Computed values

With RPBE on r²SCAN+rVV10 geometries, we obtain for a wurtzite-type Al<sub>0.67</sub>Sc<sub>0.33</sub>N(0001) capacitor with Ti-terminated TiN(111) electrodes at zero bias (8 cation planes thick, ordered alloy with zigzag chains of the rarer cation, rock-salt TiN strained to fit the film, abrupt single-domain model, with W in place of the metal of the electrode's first plane at its top interface, at the bottom electrode) (remark: the same calculation in r2SCAN+rVV10 missed its lab check; the electrode is strained by up to 5.6%; an electrode reconstructed; includes any change in the interface's bonding) an electron barrier change ΔΦ<sub>n</sub> upon polarization switching (away from the electrode minus toward it) of -0.95 eV.
Calculations on a shorted capacitor of tetragonal (P4mm) BaTiO3 (001) between LaO-ended LaNiO3(001) electrodes (17 cation planes thick, ending in TiO2, cubic perovskite LaNiO3 strained to fit the film, abrupt single-domain model) with r²SCAN+rVV10 (remark: this method missed its lab check; carriers spilled into the film in r2SCAN+rVV10, so barriers and fields reflect a pinned band edge, not the interface; electrons in the film probably pin an interface's barrier; includes any change in the interface's bonding) yield an electron barrier change ΔΦ<sub>n</sub> upon polarization switching (away from the electrode minus toward it) of 0.71 eV.
With RPBE on r²SCAN+rVV10 geometries, we obtain for a shorted capacitor of polar (Pca21) Hf0.5Zr0.5O2 (001) between W(110) electrodes (8 cation planes thick, ordered alloy, bcc W strained to fit the film, abrupt single-domain model, polarization counted from cubic fluorite, with 1/6 O removed for each outermost cation at its top interface, at the bottom electrode) (remark: the same calculation in r2SCAN+rVV10 missed its lab check; includes any change in the interface's bonding) an electron barrier change ΔΦ<sub>n</sub> upon polarization switching (away from the electrode minus toward it) of -0.46 eV.
With r²SCAN+rVV10, we obtain for a shorted capacitor of polar (Pca21) Hf0.5Zr0.5O2 (001) between Ta-ended TaN(111) electrodes (8 cation planes thick, ordered alloy, rock-salt TaN strained to fit the film, abrupt single-domain model, polarization counted from cubic fluorite, with 1/2 O removed for each outermost cation at its top interface, at the bottom electrode) (remark: this method missed its lab check; an electrode reconstructed; includes any change in the interface's bonding) an electron barrier change ΔΦ<sub>n</sub> upon polarization switching (away from the electrode minus toward it) of -0.87 eV and an effective charge-screening length l<sub>eff</sub> of -0.071 Å.
Calculations on the TiN/o-Hf<sub>0.5</sub>Zr<sub>0.5</sub>O<sub>2</sub>/TiN stack in short circuit ((001)-oriented Pca2_1 film, N-terminated (111) electrodes) (8 cation planes thick, ordered alloy, rock-salt TiN strained to fit the film, abrupt single-domain model, polarization counted from cubic fluorite, with 1/2 O added and 1/2 H added for each outermost cation at its top interface, at the bottom electrode) with PBEsol with a finer k-mesh on r²SCAN+rVV10 geometries (remark: the same calculation in r2SCAN+rVV10 missed its lab check; an electrode reconstructed; includes any change in the interface's bonding) yield an electron barrier change ΔΦ<sub>n</sub> upon polarization switching (away from the electrode minus toward it) of -2.07 eV.
With r²SCAN+rVV10, we obtain for the short-circuited Ir(110)/Pca2_1-Hf<sub>0.5</sub>Zr<sub>0.5</sub>O<sub>2</sub>(001)/Ir(110) heterostructure (single-domain ordered-alloy film of 8 cation layers, abrupt interfaces, fcc-Ir coherently strained to the film, cubic fluorite as the polarization reference) (remark: this method missed its lab check; includes any change in the interface's bonding) an electron barrier change ΔΦ<sub>n</sub> upon polarization switching (away from the electrode minus toward it) of -0.36 eV and an effective charge-screening length l<sub>eff</sub> of -0.027 Å.
With PBEsol with a finer k-mesh on r²SCAN+rVV10 geometries, we obtain for a shorted capacitor of wurtzite Al<sub>0.67</sub>Sc<sub>0.33</sub>N (0001) on Pt(111) and under W(110) (8 cation planes thick, ordered alloy with zigzag chains of the rarer cation, fcc Pt and bcc W strained to fit the film, abrupt single-domain model, at the top electrode) (remark: the same calculation in r2SCAN+rVV10 missed its lab check; an electrode reconstructed; includes any change in the interface's bonding) an electron barrier change ΔΦ<sub>n</sub> upon polarization switching (away from the electrode minus toward it) of -0.36 eV.
With RPBE on r²SCAN+rVV10 geometries, we obtain for the TiN/o-ZrO<sub>2</sub>/TiN stack in short circuit ((001)-oriented Pca2_1 film, Ti-terminated (111) electrodes) (8 cation planes thick, rock-salt TiN strained to fit the film, abrupt single-domain model, polarization counted from cubic fluorite, with 1/2 O removed for each outermost cation at its top interface, at the top electrode) (remark: the same calculation in r2SCAN+rVV10 missed its lab check; a band edge is near the Fermi level in r2SCAN+rVV10, so carriers may spill into the film; electrons in the film probably pin an interface's barrier; includes any change in the interface's bonding) an electron barrier change ΔΦ<sub>n</sub> upon polarization switching (away from the electrode minus toward it) of 0.52 eV.
With r²SCAN+rVV10, we obtain for the short-circuited Mo(110)/Pca2_1-Hf<sub>0.5</sub>Zr<sub>0.5</sub>O<sub>2</sub>(001)/Mo(110) heterostructure (8 cation planes thick, ordered alloy, bcc Mo strained to fit the film, abrupt single-domain model, polarization counted from cubic fluorite, with 1/2 F added for each outermost cation at its top interface, at the top electrode) (remark: this method missed its lab check; includes any change in the interface's bonding) an electron barrier change ΔΦ<sub>n</sub> upon polarization switching (away from the electrode minus toward it) of -0.49 eV and an effective charge-screening length l<sub>eff</sub> of -0.038 Å.
With LDA on r²SCAN+rVV10 geometries, we obtain for a shorted capacitor of polar (Pca21) HfO2 (111) between Ru(0001) electrodes (6 cation planes thick, hcp Ru strained to fit the film, abrupt single-domain model, polarization counted from cubic fluorite, with 1 O added for each outermost cation at its top interface, at the bottom electrode) (remark: the same calculation in r2SCAN+rVV10 missed its lab check; includes any change in the interface's bonding) an electron barrier change ΔΦ<sub>n</sub> upon polarization switching (away from the electrode minus toward it) of -0.14 eV.
With TASK on r²SCAN+rVV10 geometries, we obtain for a polar tetragonal (P4mm) PbZr<sub>0.5</sub>Ti<sub>0.5</sub>O<sub>3</sub>(001) slab between the (001) faces of two short-circuited iridium electrodes (17 cation planes thick, ending in PbO, ordered alloy, fcc Ir strained to fit the film, abrupt single-domain model) (remark: the same calculation in r2SCAN+rVV10 missed its lab check; includes any change in the interface's bonding) an electron barrier change ΔΦ<sub>n</sub> upon polarization switching (away from the electrode minus toward it) of -0.08 eV.
Calculations on a metal-ferroelectric-metal stack of (111)-oriented Pca2_1 Hf<sub>0.5</sub>Zr<sub>0.5</sub>O<sub>2</sub> and Rh(111) electrodes at zero bias (6 cation planes thick, ordered alloy, fcc Rh strained to fit the film, abrupt single-domain model, polarization counted from cubic fluorite, with 1 O removed for each outermost cation at its top interface, at the bottom electrode) with TASK on r²SCAN+rVV10 geometries (remark: the same calculation in r2SCAN+rVV10 missed its lab check; includes any change in the interface's bonding) yield an electron barrier change ΔΦ<sub>n</sub> upon polarization switching (away from the electrode minus toward it) of -0.22 eV.
Calculations on a wurtzite Al<sub>0.67</sub>Sc<sub>0.33</sub>N(0001) capacitor with short-circuited Mo(110) electrodes (8 cation planes thick, ordered alloy with zigzag chains of the rarer cation, bcc Mo strained to fit the film, abrupt single-domain model, with 1/3 N removed for each outermost cation at its top interface, at the top electrode) with r²SCAN+rVV10 (remark: this method missed its lab check; includes any change in the interface's bonding) yield an electron barrier change ΔΦ<sub>n</sub> upon polarization switching (away from the electrode minus toward it) of -0.19 eV and an effective charge-screening length l<sub>eff</sub> of -0.008 Å.
Calculations on a wurtzite-type Zn<sub>0.67</sub>Mg<sub>0.33</sub>O(0001) capacitor with Si-terminated CoSi<sub>2</sub>(111) electrodes at zero bias (8 cation planes thick, ordered alloy with zigzag chains of the rarer cation, fluorite-type CoSi2 strained to fit the film, single domain) with LDA on r²SCAN+rVV10 geometries (remark: the same calculation in r2SCAN+rVV10 missed its lab check; an electrode reconstructed; an interface reacted; a band edge is near the Fermi level in r2SCAN+rVV10, so carriers may spill into the film; includes any change in the interface's bonding) yield an electron barrier change ΔΦ<sub>n</sub> upon polarization switching (away from the electrode minus toward it) of -0.28 eV.
With RPBE on r²SCAN+rVV10 geometries, we obtain for a polar tetragonal (P4mm) PbZr<sub>0.5</sub>Ti<sub>0.5</sub>O<sub>3</sub>(001) slab between the (001) faces of two short-circuited vanadium electrodes (17 cation planes thick, ending in (Zr,Ti)O2, ordered alloy, bcc V strained to fit the film, abrupt single-domain model) (remark: the same calculation in r2SCAN+rVV10 missed its lab check; the electrode is strained by up to 5.3%; carriers spilled into the film in r2SCAN+rVV10, so barriers and fields reflect a pinned band edge, not the interface; electrons in the film probably pin an interface's barrier; includes any change in the interface's bonding) an electron barrier change ΔΦ<sub>n</sub> upon polarization switching (away from the electrode minus toward it) of 0.23 eV.
Calculations on a polar tetragonal (P4mm) BaTiO<sub>3</sub>(001) slab between the (001) faces of two short-circuited platinum electrodes (BaO-terminated film of 17 cation planes under -3% biaxial strain, fcc Pt electrodes coherently strained to the film, sharp interfaces, monodomain) with RPBE on r²SCAN+rVV10 geometries (remark: the same calculation in r2SCAN+rVV10 missed its lab check; includes any change in the interface's bonding) yield an electron barrier change ΔΦ<sub>n</sub> upon polarization switching (away from the electrode minus toward it) of -0.26 eV.